Br/NiSi(010) (coverage 14.2 atoms nm⁻², clean starting surface, Pnma cell with b shortest), cell area 1.13 nm²; r²SCAN+rVV10 (remark: a rebuilt layer, which a real surface needn't reach; from a provisional projection; the starting surface has a lower form); mean ICOHP of the intact back bonds to Ni, Si after the modification (surface Si bonded to 1 Br of the added atoms): -2.08 eV